Within r²SCAN, an osmium-on-aluminum substitution in ScAl [#221] is found to have a Bader charge of Os of -2.72 e, a magnetic moment of Os of 0 μB, a relaxation volume of -7.3 Å³, a shortest Os-Sc distance of 2.85 Å and a shortest Os-Al distance of 3.36 Å.